First-principles data

A-type La2O3, silicon atom occupying a lanthanum lattice site adjacent to the oxygen self-interstitial, charge 0, spin 1/2, about C1 symmetry, nucleus: La with 7 O at 2.37 to 2.72 Å, 2.49 Å from the atom with the most spin by HSE06 (remark: this charge is never the stable one; the isotropic part lacks core polarization) → principal ¹³⁹La hyperfine coupling of smallest magnitude 45.5 MHz, ¹³⁹La A-tensor principal component (intermediate in magnitude) 45.6 MHz, lanthanum-139 principal hyperfine constant A_zz (largest in magnitude) 132 MHz